With GFN1-xTB (tight binding), we obtain for 10H-SiC (P3m1) (+2% uniaxial strain along [0001]) an electron band mass of 0.60 m₀. In experiments on unstrained SiC (phase not stated), the electron mass is 0.6 m_e.

Calculations on Zn3CaO4 (Amm2, No. 38) (-1% biaxial strain in the (010) plane) with mBJ yield an electron band mass of 0.41 m₀.

Calculations on hexagonal CrSi2 with PBE yield an electron band mass of 0.85 m₀. Experimentally, CrSi2 (P6422) has an electron mass of 20.2 m_e (C40, density-of-states).

Calculations on Al2LuYO6 (P-3m1, No. 164) with r2SCAN yield an electron band mass of 0.40 m₀.